Within PBEsol on HSE06 geometries, Ti on Zr's site next to Y on Zr's site in monoclinic ZrO2 (P21/c) (charge 0, spin 1/2, about C1 symmetry, nucleus: O with 1 Ti at 1.86 Å, 1 Zr at 2.14 Å and 1 Y at 2.47 Å, 2.33 Å from the atom with the most spin) (remark: a lower, rearranged state exists) is found to have an isotropic ¹⁷O hyperfine coupling a of -19.3 MHz, an axial ¹⁷O hyperfine coupling b (A∥ = a + 2b) of -34.2 MHz, a quadrupole coupling eQVzz/h of ¹⁷O of -3.32 MHz and a net spin on the atom (in its Voronoi cell) of 0.226 electrons. Within r2SCAN on HSE06 geometries, the F-H pair (F_O–Hᵢ) in θ-alumina (charge -1, spin 1/2, on the O site with 3 Al at a mean 1.83 Å, about C1 symmetry, nucleus: O with 3 Al at 1.78 to 1.85 Å, 3.37 Å from the atom with the most spin) (remark: this charge is never the stable one; in a test radical the isotropic part was over 25% off the all-electron value) is found to have an isotropic ¹⁷O hyperfine coupling a of -81.3 MHz and an axial ¹⁷O hyperfine coupling b (A∥ = a + 2b) of -5.25 MHz. Within r2SCAN on HSE06 geometries, the Sr-W pair (SrHf–WHf) in monoclinic hafnium oxide (P2₁/c) (charge +1, spin 1/2, about C1 symmetry, nucleus: O with 2 Hf at 2.03 to 2.08 Å, 1 O at 2.07 Å and 1 Sr at 2.37 Å, with the most spin) (remark: this charge is never the stable one; in a test radical the isotropic part was over 25% off the all-electron value) is found to have an isotropic ¹⁷O hyperfine coupling a of -82.6 MHz and an axial ¹⁷O hyperfine coupling b (A∥ = a + 2b) of -83.0 MHz. W on Hf's site next to Y on Zr's site in HfZrO4 (Pc) (polar orthorhombic phase, Hf and Zr in alternate (001) planes, charge -1, spin 1, about C1 symmetry, nucleus: O with 1 W at 2.05 Å, 1 Hf at 2.14 Å and 1 Zr at 2.16 Å, 2.05 Å from the atom with the most spin) was studied in DD-PBE0 on HSE06 geometries, where its isotropic ¹⁷O hyperfine coupling a equals 2.23 MHz, its axial ¹⁷O hyperfine coupling b (A∥ = a + 2b) equals 2.24 MHz, its quadrupole coupling eQVzz/h of ¹⁷O equals 2.76 MHz and its net spin on the atom (in its Voronoi cell) equals 0.073 electrons. The Ti-Zn pair (TiGa–ZnGa) in β-gallium oxide (C2/m) (charge +1, spin 1/2, on the Ga site with 4 O at a mean 1.84 Å and the Ga site with 6 O at a mean 2.00 Å, about C1 symmetry, nucleus: O with 2 Ga at 1.91 to 2.04 Å and 1 Zn at 1.99 Å, with the most spin) was studied in DD-PBE0 on HSE06 geometries, where its isotropic ¹⁷O hyperfine coupling a equals -69.4 MHz, its axial ¹⁷O hyperfine coupling b (A∥ = a + 2b) equals -115 MHz, its quadrupole coupling eQVzz/h of ¹⁷O equals -10.2 MHz and its net spin on the atom (in its Voronoi cell) equals 0.741 electrons. Within hybrid DFT (HSE06), Li on Mg's site in MgO (Fm-3m) (charge 0, spin 1/2, about C4v symmetry, nucleus: O with 5 Mg at 2.06 to 2.09 Å and 1 Li at 2.15 Å, 3.0 Å from the atom with the most spin, mean of 4 alike) (remark: HSE06, which gave the structure, may spread the hole too far) is found to have an isotropic ¹⁷O hyperfine coupling a of -3.20 MHz, an axial ¹⁷O hyperfine coupling b (A∥ = a + 2b) of -7.01 MHz, a quadrupole coupling eQVzz/h of ¹⁷O of -0.84 MHz, a field-gradient asymmetry η of 0.26, a net spin on the atom (in its Voronoi cell) of 0.041 electrons and a net s spin on the atom (in its PAW sphere) of 0.001 electrons. The Ge-Si pair (GeLa–SiLa) in A-lanthanum oxide (charge +1, spin 1/2, about C1 symmetry, nucleus: O with 1 Si at 1.67 Å and 2 La at 2.42 to 2.43 Å, 2.77 Å from the atom with the most spin) was studied in DD-PBE0 on HSE06 geometries (remark: this charge is never the stable one), where its isotropic ¹⁷O hyperfine coupling a equals -37.7 MHz, its axial ¹⁷O hyperfine coupling b (A∥ = a + 2b) equals -6.18 MHz, its quadrupole coupling eQVzz/h of ¹⁷O equals -2.21 MHz and its net spin on the atom (in its Voronoi cell) equals 0.050 electrons. Within PBEsol on HSE06 geometries, Li on Zn's site next to N on O's site in wurtzite ZnO (P63mc) (charge -1, spin 1/2, about C3v symmetry, nucleus: O with 4 Zn at 1.96 to 2.02 Å, 3.07 Å from the atom with the most spin, mean of 3 alike) is found to have an isotropic ¹⁷O hyperfine coupling a of -11.9 MHz, an axial ¹⁷O hyperfine coupling b (A∥ = a + 2b) of -5.52 MHz, a quadrupole coupling eQVzz/h of ¹⁷O of 0.30 MHz and a net spin on the atom (in its Voronoi cell) of 0.032 electrons. Within DD-PBE0 on HSE06 geometries, the Sn-Zr pair (SnSi–ZrSi) in alpha-quartz silica (P3₂21) (charge +1, spin 1/2, about C1 symmetry, nucleus: O with 1 Si at 1.62 Å and 1 Zr at 1.93 Å, 2.57 Å from the atom with the most spin) is found to have an isotropic ¹⁷O hyperfine coupling a of -12.6 MHz, an axial ¹⁷O hyperfine coupling b (A∥ = a + 2b) of -4.90 MHz, a quadrupole coupling eQVzz/h of ¹⁷O of -2.91 MHz and a net spin on the atom (in its Voronoi cell) of 0.025 electrons. Within PBEsol on HSE06 geometries, Mg on Ti's site next to a vacancy of O in rutile TiO2 (P42/mnm) (charge +1, spin 1/2, about C1 symmetry, nucleus: O with 3 Ti at 1.93 to 2.14 Å, 2.58 Å from the atom with the most spin) (remark: this charge is never the stable one) is found to have an isotropic ¹⁷O hyperfine coupling a of -6.98 MHz, an axial ¹⁷O hyperfine coupling b (A∥ = a + 2b) of -11.5 MHz, a quadrupole coupling eQVzz/h of ¹⁷O of -1.38 MHz and a net spin on the atom (in its Voronoi cell) of 0.073 electrons. Within r2SCAN on HSE06 geometries, a vanadium substitutional on Si in disilicon dinitride oxide (Si₂N₂O) (Cmc2₁) (charge -1, spin 1, about C1 symmetry, nucleus: O with 1 Si at 1.59 Å and 1 V at 1.81 Å, 1.81 Å from the atom with the most spin) (remark: in a test radical the isotropic part was over 25% off the all-electron value) is found to have an isotropic ¹⁷O hyperfine coupling a of 3.36 MHz and an axial ¹⁷O hyperfine coupling b (A∥ = a + 2b) of -1.00 MHz. Within r2SCAN on HSE06 geometries, interstitial H next to interstitial H in cubic Y2O3 (Ia-3) (charge -1, spin 1/2, about C3 symmetry, nucleus: O with 4 Y at 2.25 to 2.31 Å and 1 H at 2.53 Å, 2.53 Å from the atom with the most spin, mean of 3 alike) (remark: this charge is never the stable one; in a test radical the isotropic part was over 25% off the all-electron value) is found to have an isotropic ¹⁷O hyperfine coupling a of -14.1 MHz and an axial ¹⁷O hyperfine coupling b (A∥ = a + 2b) of -8.14 MHz.